| Crystal | Symmetry | Case | Functional | Result |
|---|---|---|---|---|
| La2SbSe | Imma | - | r²SCAN | average DOS within approximately ±0.4 eV of the Fermi level 0.430 states/eV per atom; total energy with respect to the P4/mmm-ordered phase -6.902 meV per atom |
| Co₆NiTa₂V₂ | P3m1 | biaxially strained by -4.5% in the (0001) plane, cell otherwise fixed | HSE06 | average DOS within approximately ±0.4 eV of the Fermi level 0.359 states/eV per atom |
| Ta₃Nb₄Co₆ | R3̄m | (0001)-plane biaxial strain: +1.5% | OFR2 | average DOS within approximately ±0.4 eV of the Fermi level 1.037 states/eV per atom |
| Ru₂CuAl₆ | C2/c | -0.5% strain applied along the [010] axis | r2SCAN+D3(BJ) | average DOS within approximately ±0.4 eV of the Fermi level 0.443 states/eV per atom; E_strained − E_unstrained 0.134 meV per atom; tension-positive uniaxial stress -0.399 GPa |
| TiPtO₄ | Imm2 | - | AM05 | average DOS within approximately ±0.4 eV of the Fermi level 0.169 states/eV per atom |
| W₂Ru₂Cu₃Ni | Fmmm | - | r²SCAN | average DOS within approximately ±0.4 eV of the Fermi level 0.706 states/eV per atom |
| CrPd₈ | I4/mmm | FM | PBEsol | average DOS within approximately ±0.4 eV of the Fermi level 1.364 states/eV per atom; spin polarisation near the Fermi level 33.52 %; G_Hill 64.95 GPa; isotropic Young's modulus in the Voigt–Reuss–Hill (VRH) scheme 175.6 GPa; elastic stiffness coefficient c11 302.3 GPa; elastic stiffness coefficient c12 121.2 GPa |
| CrTe₂ | C2/m | parallel spin configuration | r²SCAN | average DOS within approximately ±0.4 eV of the Fermi level 0.433 states/eV per atom; spin polarisation near the Fermi level 36.38 %; highest spin moment of any atom 2.772 μ_B |